Relaxed structures from a DFT study of these cases:
- Pd in place of one Ta atom 0.6 Å below the N-terminated ε-TaN(10-11) surface
- Pd in place of one Ta atom 0.9 Å below the N-terminated ε-TaN(10-11) surface
- Pd in place of one Ta atom 3.3 Å below the N-terminated ε-TaN(10-11) surface
- Pd in place of one Ta atom 3.7 Å below the N-terminated ε-TaN(10-11) surface

They can include metastable forms, forms that only their symmetry keeps from distorting, and reference structures, such as a clean host or a free molecule. Many lattices were held, and may come from another functional. Learned potentials proposed many of the starting structures, and made any amorphous part.

A slab (45 N, 1 Pd and 44 Ta atoms), relaxed in rev-vdW-DF2 with the first 33 atoms held:
90
Lattice="9.488 0 0 -3.4012 8.8574 0 0 0 25.2" pbc="T T F"
N 0.359 2.33 5.5
N 5.551 5.282 5.5
N 1.255 8.235 5.5
Ta 6.535 0.306 6.053
Ta 2.239 3.258 6.053
Ta -2.057 6.211 6.053
Ta 0.359 0.523 6.462
N 7.238 2.316 6.462
Ta 5.551 3.475 6.462
N 2.942 5.268 6.462
Ta 1.254 6.428 6.462
N -1.355 8.221 6.462
Ta 3.671 0.74 6.87
Ta -0.625 3.692 6.87
Ta 4.566 6.645 6.87
N 3.864 2.828 7.423
N -0.433 5.78 7.423
N 4.759 8.732 7.423
N 5.551 0.68 7.949
N 1.254 3.633 7.949
N 6.446 6.585 7.949
Ta 7.431 1.608 8.502
Ta 3.134 4.561 8.502
Ta -1.162 7.513 8.502
N 2.942 0.666 8.91
Ta 1.254 1.825 8.91
N -1.355 3.619 8.91
Ta 6.446 4.778 8.91
N 3.837 6.571 8.91
Ta 2.15 7.73 8.91
Ta 4.566 2.043 9.318
Ta 0.27 4.995 9.318
Ta 5.462 7.948 9.318
N -0.431 1.182 9.874
N 4.765 4.13 9.881
N 0.468 7.082 9.877
N 6.446 1.985 10.408
N 2.149 4.93 10.404
N -2.145 7.882 10.404
Ta -0.262 8.814 10.95
Ta 8.326 2.919 10.958
Ta 4.033 5.865 10.953
Ta 6.444 0.176 11.356
N 3.845 1.967 11.363
Ta 2.159 3.123 11.353
N -0.461 4.925 11.369
Ta -2.146 6.08 11.364
N 4.727 7.882 11.351
Ta 0.273 0.397 11.764
Ta 5.474 3.358 11.795
Ta 1.165 6.295 11.776
N 0.471 2.49 12.317
N 5.663 5.442 12.341
N 1.364 8.379 12.32
N 2.159 0.318 12.844
N 3.037 6.226 12.839
N 7.349 3.3 12.878
Ta 4.044 1.256 13.407
Ta -0.258 4.218 13.43
Ta 4.906 7.191 13.396
N 9.037 0.324 13.8
Ta 7.358 1.476 13.811
N 4.756 3.275 13.827
Ta 3.059 4.415 13.792
N 0.429 6.207 13.821
Ta -1.268 7.373 13.82
Ta 1.173 1.685 14.202
Ta 2.056 7.58 14.231
Ta 6.364 4.694 14.304
N 6.484 6.79 14.676
N 5.668 0.813 14.757
N 1.386 3.768 14.756
N 3.044 1.586 15.254
N -1.209 4.464 15.338
N 3.963 7.496 15.316
Ta 4.93 2.59 15.904
Ta 0.768 5.523 15.889
Ta 5.96 8.504 15.899
N 0.436 1.647 16.226
Ta 8.182 2.656 16.225
N 5.474 4.533 16.218
Ta 3.877 5.621 16.193
N 1.374 7.528 16.306
Ta -0.346 8.655 16.27
Ta 6.374 0.107 16.567
Ta 2.103 3.007 16.564
Pd -1.655 6.124 16.575
N 6.524 1.995 17.13
N 2.262 4.896 17.15
N -1.982 8.092 17.152

A slab (45 N, 1 Pd and 44 Ta atoms), relaxed in rev-vdW-DF2 with the first 33 atoms held:
90
Lattice="9.488 0 0 -3.4012 8.8574 0 0 0 25.2" pbc="T T F"
N 0.359 2.33 5.5
N 5.551 5.282 5.5
N 1.255 8.235 5.5
Ta 6.535 0.306 6.053
Ta 2.239 3.258 6.053
Ta -2.057 6.211 6.053
Ta 0.359 0.523 6.462
N 7.238 2.316 6.462
Ta 5.551 3.475 6.462
N 2.942 5.268 6.462
Ta 1.254 6.428 6.462
N -1.355 8.221 6.462
Ta 3.671 0.74 6.87
Ta -0.625 3.692 6.87
Ta 4.566 6.645 6.87
N 3.864 2.828 7.423
N -0.433 5.78 7.423
N 4.759 8.732 7.423
N 5.551 0.68 7.949
N 1.254 3.633 7.949
N 6.446 6.585 7.949
Ta 7.431 1.608 8.502
Ta 3.134 4.561 8.502
Ta -1.162 7.513 8.502
N 2.942 0.666 8.91
Ta 1.254 1.825 8.91
N -1.355 3.619 8.91
Ta 6.446 4.778 8.91
N 3.837 6.571 8.91
Ta 2.15 7.73 8.91
Ta 4.566 2.043 9.318
Ta 0.27 4.995 9.318
Ta 5.462 7.948 9.318
N -0.429 1.179 9.877
N 4.763 4.133 9.877
N 0.467 7.084 9.88
N 6.445 1.979 10.407
N 2.149 4.933 10.408
N -2.144 7.887 10.4
Ta 8.33 2.915 10.953
Ta 4.03 5.871 10.951
Ta -0.264 8.823 10.954
Ta 6.441 0.172 11.359
N 3.838 1.974 11.372
Ta 2.153 3.127 11.361
N -0.453 4.919 11.37
Ta -2.138 6.082 11.362
N 4.732 7.881 11.365
Ta 0.279 0.399 11.772
Ta 5.466 3.355 11.772
Ta 1.166 6.3 11.781
N 0.476 2.483 12.334
N 5.656 5.441 12.316
N 1.354 8.388 12.322
N 7.348 3.284 12.847
N 2.162 0.326 12.869
N 3.055 6.24 12.852
Ta 4.038 1.273 13.424
Ta -0.26 4.208 13.433
Ta 4.947 7.176 13.407
N 9.047 0.323 13.791
Ta 7.352 1.474 13.806
N 4.735 3.284 13.807
Ta 3.038 4.438 13.826
N 0.44 6.217 13.82
Ta -1.262 7.353 13.763
Ta 6.361 4.656 14.214
Ta 2.077 7.591 14.225
Ta 1.161 1.694 14.255
N 5.649 0.822 14.746
N 1.339 3.791 14.787
N 6.555 6.74 14.763
N 3.068 1.677 15.312
N -1.264 4.544 15.295
N 3.97 7.513 15.276
Ta 4.905 2.674 15.866
Ta 0.638 5.659 15.939
Pd -0.391 8.452 15.965
Ta 5.797 8.603 15.963
Ta 8.103 2.701 16.224
Ta 3.795 5.656 16.245
N 0.377 1.685 16.305
N 5.58 4.656 16.28
N 1.543 7.467 16.383
Ta 6.364 0.101 16.525
Ta 2.075 3.063 16.558
Ta 7.153 6.036 16.593
N 6.429 2.017 17.12
N 2.176 4.938 17.167
N 6.288 7.493 17.475

A slab (45 N, 1 Pd and 44 Ta atoms), relaxed in rev-vdW-DF2 with the first 33 atoms held:
90
Lattice="9.488 0 0 -3.4012 8.8574 0 0 0 25.2" pbc="T T F"
N 0.359 2.33 5.5
N 5.551 5.282 5.5
N 1.255 8.235 5.5
Ta 6.535 0.306 6.053
Ta 2.239 3.258 6.053
Ta -2.057 6.211 6.053
Ta 0.359 0.523 6.462
N 7.238 2.316 6.462
Ta 5.551 3.475 6.462
N 2.942 5.268 6.462
Ta 1.254 6.428 6.462
N -1.355 8.221 6.462
Ta 3.671 0.74 6.87
Ta -0.625 3.692 6.87
Ta 4.566 6.645 6.87
N 3.864 2.828 7.423
N -0.433 5.78 7.423
N 4.759 8.732 7.423
N 5.551 0.68 7.949
N 1.254 3.633 7.949
N 6.446 6.585 7.949
Ta 7.431 1.608 8.502
Ta 3.134 4.561 8.502
Ta -1.162 7.513 8.502
N 2.942 0.666 8.91
Ta 1.254 1.825 8.91
N -1.355 3.619 8.91
Ta 6.446 4.778 8.91
N 3.837 6.571 8.91
Ta 2.15 7.73 8.91
Ta 4.566 2.043 9.318
Ta 0.27 4.995 9.318
Ta 5.462 7.948 9.318
N -0.431 1.181 9.875
N 4.762 4.13 9.876
N 0.466 7.079 9.869
N 6.445 1.978 10.403
N 2.149 4.924 10.407
N -2.143 7.884 10.423
Ta 8.323 2.92 10.95
Ta 4.034 5.865 10.95
Ta -0.267 8.821 10.945
Ta 6.438 0.168 11.356
N 3.847 1.975 11.358
Ta 2.149 3.114 11.359
N -0.456 4.933 11.386
Ta -2.148 6.075 11.36
N 4.724 7.875 11.355
Ta 0.262 0.399 11.769
Ta 5.466 3.353 11.771
Ta 1.174 6.29 11.778
N 0.452 2.494 12.316
N 5.664 5.447 12.331
N 1.352 8.379 12.315
N 2.142 0.396 12.806
N 7.336 3.271 12.841
N 3.059 6.232 12.847
Ta 4.019 1.259 13.396
Ta -0.268 4.204 13.427
Ta 4.923 7.166 13.413
N 9.034 0.304 13.809
Ta 7.347 1.462 13.797
N 4.726 3.248 13.805
Ta 3.051 4.42 13.804
N 0.511 6.147 13.825
Pd -1.068 7.551 14.064
Ta 1.162 1.68 14.199
Ta 6.337 4.622 14.23
Ta 2.055 7.584 14.217
N 5.647 0.826 14.75
N 1.362 3.754 14.758
N 6.489 6.725 14.815
N 3.026 1.55 15.285
N -1.266 4.55 15.3
N 3.911 7.491 15.283
Ta 4.937 2.611 15.888
Ta 0.658 5.586 15.865
Ta 5.804 8.563 15.9
Ta 8.175 2.693 16.213
Ta 3.892 5.636 16.221
N 0.437 1.653 16.274
N 5.61 4.571 16.296
N 1.313 7.588 16.3
Ta -0.388 8.655 16.382
Ta -2.252 6.036 16.493
Ta 6.383 0.124 16.55
Ta 2.071 3.05 16.558
N 6.532 2.02 17.108
N 2.227 4.967 17.09
N -2.089 7.947 17.103

A slab (45 N, 1 Pd and 44 Ta atoms), relaxed in rev-vdW-DF2 with the first 33 atoms held:
90
Lattice="9.488 0 0 -3.4012 8.8574 0 0 0 25.2" pbc="T T F"
N 0.359 2.33 5.5
N 5.551 5.282 5.5
N 1.255 8.235 5.5
Ta 6.535 0.306 6.053
Ta 2.239 3.258 6.053
Ta -2.057 6.211 6.053
Ta 0.359 0.523 6.462
N 7.238 2.316 6.462
Ta 5.551 3.475 6.462
N 2.942 5.268 6.462
Ta 1.254 6.428 6.462
N -1.355 8.221 6.462
Ta 3.671 0.74 6.87
Ta -0.625 3.692 6.87
Ta 4.566 6.645 6.87
N 3.864 2.828 7.423
N -0.433 5.78 7.423
N 4.759 8.732 7.423
N 5.551 0.68 7.949
N 1.254 3.633 7.949
N 6.446 6.585 7.949
Ta 7.431 1.608 8.502
Ta 3.134 4.561 8.502
Ta -1.162 7.513 8.502
N 2.942 0.666 8.91
Ta 1.254 1.825 8.91
N -1.355 3.619 8.91
Ta 6.446 4.778 8.91
N 3.837 6.571 8.91
Ta 2.15 7.73 8.91
Ta 4.566 2.043 9.318
Ta 0.27 4.995 9.318
Ta 5.462 7.948 9.318
N -0.434 1.178 9.876
N 4.764 4.143 9.872
N 0.466 7.081 9.884
N 6.43 1.977 10.425
N 2.153 4.921 10.397
N -2.144 7.881 10.406
Ta 8.318 2.905 10.96
Ta 4.036 5.87 10.951
Ta -0.264 8.827 10.992
N 3.807 2.016 11.255
Ta 6.435 0.145 11.359
Ta 2.142 3.121 11.36
N -0.46 4.899 11.371
Ta -2.134 6.073 11.35
N 4.726 7.871 11.367
Ta 0.257 0.384 11.788
Ta 5.436 3.389 11.771
Ta 1.175 6.255 11.785
N 0.474 2.464 12.345
N 5.675 5.455 12.319
N 1.392 8.274 12.276
N 2.093 0.297 12.819
N 7.331 3.271 12.853
N 3.067 6.228 12.866
Pd 4.473 1.346 13.271
Ta -0.255 4.187 13.43
Ta 4.94 7.169 13.429
N 9.053 0.322 13.845
Ta 3.07 4.432 13.826
N 0.459 6.202 13.818
Ta -1.223 7.388 13.809
Ta 7.376 1.468 13.862
N 4.775 3.364 13.854
Ta 1.246 1.64 14.24
Ta 6.401 4.671 14.222
Ta 2.093 7.604 14.235
N 1.378 3.743 14.767
N 6.576 6.751 14.761
N 5.811 0.763 14.912
N -1.228 4.54 15.316
N 3.969 7.465 15.331
N 3.086 1.607 15.628
Ta 4.993 2.641 15.86
Ta 0.661 5.587 15.894
Ta 5.866 8.531 15.922
Ta -0.404 8.555 16.235
N 0.42 1.663 16.296
Ta 8.188 2.695 16.256
N 5.659 4.623 16.284
Ta 3.895 5.628 16.26
N 1.351 7.561 16.277
Ta 6.44 0.067 16.648
Ta 2.031 3.094 16.59
Ta -2.19 6.034 16.562
N 6.523 1.994 17.146
N 2.228 5.005 17.141
N -2.056 7.917 17.156

A slab (45 N, 1 Pd and 44 Ta atoms), relaxed in rev-vdW-DF2 with the first 33 atoms held:
90
Lattice="9.488 0 0 -3.4012 8.8574 0 0 0 25.2" pbc="T T F"
N 0.359 2.33 5.5
N 5.551 5.282 5.5
N 1.255 8.235 5.5
Ta 6.535 0.306 6.053
Ta 2.239 3.258 6.053
Ta -2.057 6.211 6.053
Ta 0.359 0.523 6.462
N 7.238 2.316 6.462
Ta 5.551 3.475 6.462
N 2.942 5.268 6.462
Ta 1.254 6.428 6.462
N -1.355 8.221 6.462
Ta 3.671 0.74 6.87
Ta -0.625 3.692 6.87
Ta 4.566 6.645 6.87
N 3.864 2.828 7.423
N -0.433 5.78 7.423
N 4.759 8.732 7.423
N 5.551 0.68 7.949
N 1.254 3.633 7.949
N 6.446 6.585 7.949
Ta 7.431 1.608 8.502
Ta 3.134 4.561 8.502
Ta -1.162 7.513 8.502
N 2.942 0.666 8.91
Ta 1.254 1.825 8.91
N -1.355 3.619 8.91
Ta 6.446 4.778 8.91
N 3.837 6.571 8.91
Ta 2.15 7.73 8.91
Ta 4.566 2.043 9.318
Ta 0.27 4.995 9.318
Ta 5.462 7.948 9.318
N -0.441 1.183 9.862
N 4.766 4.129 9.877
N 0.47 7.088 9.881
N 6.44 1.976 10.412
N 2.157 4.909 10.404
N -2.15 7.887 10.403
Ta 8.315 2.924 10.941
Ta 4.033 5.85 10.955
Ta -0.246 8.845 11.007
N 3.861 1.966 11.305
Ta 2.181 3.093 11.349
Ta 6.421 0.165 11.368
N -0.46 4.935 11.356
Ta -2.146 6.085 11.364
N 4.707 7.861 11.359
Ta 0.225 0.391 11.753
Ta 5.436 3.308 11.81
Ta 1.191 6.288 11.777
N 0.449 2.504 12.279
N 5.663 5.432 12.328
N 1.376 8.324 12.299
N 2.031 0.313 12.791
N 7.35 3.295 12.831
N 3.062 6.195 12.877
Ta -0.258 4.246 13.401
Ta 4.922 7.151 13.417
N 8.989 0.299 13.796
Ta 7.343 1.491 13.82
Ta 3.114 4.346 13.825
N 0.45 6.257 13.829
Ta -1.242 7.427 13.801
N 4.854 3.257 13.854
Pd 3.548 1.207 14.214
Ta 1.041 1.713 14.162
Ta 6.401 4.659 14.216
Ta 2.069 7.65 14.209
N 1.337 3.795 14.734
N 6.58 6.749 14.764
N 5.754 0.803 14.881
N -1.213 4.566 15.317
N 3.955 7.465 15.287
Ta 5.075 2.581 15.896
Ta 0.699 5.585 15.882
Ta 5.903 8.518 15.877
N 0.479 1.646 16.237
Ta 8.232 2.687 16.212
Ta 3.91 5.627 16.223
N 5.672 4.595 16.296
N 1.368 7.59 16.324
Ta -0.35 8.653 16.429
Ta 2.171 2.929 16.504
Ta 6.514 0.045 16.606
Ta -2.188 6.041 16.564
N 2.294 4.872 17.078
N 3.558 1.646 17.158
N 6.661 1.942 17.166
N -2.049 7.921 17.174
